According to r2SCAN, a (111) slab of Sc₃ZrO (P4/mmm) has a workfunction of 3.8 eV. At the r2SCAN+rVV10 level, Cu2BeSnS4 (I-42m) shows a computed minimum direct band gap of 0.35 eV. According to r2SCAN, a H interstitial in MnCo₁₀B₃ (Fm3̄m) has an E_bind (single H interstitial) of -0.23 eV, a partial atomic volume of a single added H atom of 1.0 Å³, a change in the cell's net magnetic moment due to a single hydrogen interstitial of -1.36 Bohr magnetons and a total moment difference M_tot(host) − M_tot(host + one H atom) of 1.36 Bohr magnetons. At the HSE06 level, LiTaO2 (P63/mmc) shows a computed minimum direct band gap of 2.71 eV.